{"compound": "the reaction CHC(O)O* → CC(O)O* + H* on Mo(321)", "method": "harmonic transition-state theory on rev-vdW-DF2", "remark": "this method missed its lab check on barriers", "log10 of the rate constant of the forward reaction in s⁻¹ at 200 °C": 9.8, "log10 of the rate constant of the forward reaction in s⁻¹ at 300 °C": 10.5, "log10 of the rate constant of the forward reaction in s⁻¹ at 400 °C": 10.9, "log10 of the reverse rate coefficient in s⁻¹ per surface site at 300 °C, for unit coverages of the reacting species": 4.6}